Computed values

Formula, Symmetry, Functional, Result
manganese gallium sulfide, C2/c, DFT (r2SCAN), bulk over shear modulus 1.68; longitudinal sound speed 4.75 km/s; transverse sound speed 2.74 km/s; mean sound speed 3.04 km/s; Debye temperature 328 K; minimum lattice thermal conductivity 0.75 W/(m K)
Zr2TiSnO8, P2, DFT (r2SCAN), shear modulus 75.1 GPa; Young's modulus 199 GPa; Poisson ratio 0.32; density 5.60 g/cm³; hydrostatic bulk modulus 184 GPa; universal anisotropy index 0.58
tetragonal perovskite cesium lead iodide dibromide, P4/mbm, r²SCAN+rVV10, field gradient Vzz (Cs) 4.22 ×10²¹ V/m²; field gradient's asymmetry (Cs) 0.59; quadrupole coupling size (Cs) 0.350 MHz; highest NQR line (Cs) 0.072 MHz; field gradient Vzz (Pb) -0.31 ×10²¹ V/m²; field gradient's asymmetry (Pb) 0.00
Ti3Cu4In2, P-3m1, DFT (r2SCAN), "electrons per atom (filled shells, Ti 3d) 3.0; band centre from the Fermi level (filled shells, Ti 3d) -1.83 eV; electrons per atom (filled shells, Cu 3d) 9.7; band centre from the Fermi level (filled shells, Cu 3d) -3.62 eV; electrons per atom (filled shells, In 5s) 1.2; band centre from the Fermi level (filled shells, In 5s) -6.80 eV"